Simulation summary

Formula; Symmetry; System; Functional; Remark; Result
Cs2AgAuBr3Cl3; Fmm2, No. 42; -; MACE-MPA-0 (machine-learned potential); -; "max. Γ phonon freq. (computed cell) 312.4 cm^-1; Cs2AgAuCl6–Cs2AgAuBr6 mixing energy (I4/mmm endmembers as reference) 4.63 meV per atom"
ScAgSn; P-6m2; (11-20) surface, 4.7 Å film; r2SCAN; -; vacuum work function 4.33 eV
SrSc4Ni5; P4/mmm, No. 123; (110) surface plane, film thickness 9.0 Å; MACE-MPA-0 (machine-learned potential); -; γ_surf 0.86 J/m^2
Ca3Pd2In3Ge; P-62m, No. 189; (10-10) surface plane, film thickness 19.7 Å; SevenNet-0 (machine-learned potential); -; γ_surf 0.62 J/m^2
Na2PdS2; Cmc21, No. 36; Pb_{Na} center (7-fold site), on 1 of 12 sublattice sites; PET-OMat-S+D3(BJ) (machine-learned potential); -; substitution energy E_sub 1.56 eV
TiIrCoSi; F-43m, No. 216; -; PBEsol; not the ground state; net spin moment 0.50 μ_B/atom
MoPd2; Cmcm, No. 63; (100) surface plane, film thickness 16.4 Å; LDA; doubtful: it includes the strain energy of another functional's geometry; γ_surf 2.78 J/m^2
FeCo2Pt; P4mm, No. 99; (110) surface plane, film thickness 7.4 Å; r2SCAN; -; net spin moment 1.80 μ_B/atom